Calculated properties

AsCF5N2OSe2 (space group P2_1/c), same cell size and shape as CAsF5N2OS2 | r²SCAN+D3(BJ) | mean electron effective mass: 3.65 electron masses
Tl2VSCl5 (space group I4mm), on the lattice of Tl2TaSCl5 | PBEsol | mean electron effective mass: 1.64 electron masses
SnGaF5 (space group C2/c) | PBEsol | mean electron effective mass: 0.60 electron masses
Mo3S7TeW (space group Pm) | r²SCAN+rVV10 | mean electron effective mass: 0.61 electron masses
BrCa4IP2 (space group R-3m) | MGGAC | mean electron effective mass: 0.48 electron masses
AgAuSeSiSrTe3 (space group P1) | HSE06 | mean electron effective mass: 0.43 electron masses
CsPbBr3 (space group P4/mbm), -2% uniaxial strain along [001] | TASK (remark: doubtful: the result may have an error that comes from the set-up or the analysis) | mean electron effective mass: 0.30 electron masses
C8H8BrNO2 (space group P2_1), [100]–[010] shear strain: +4.5% | r2SCAN (remark: doubtful) | mean electron effective mass: 5.48 electron masses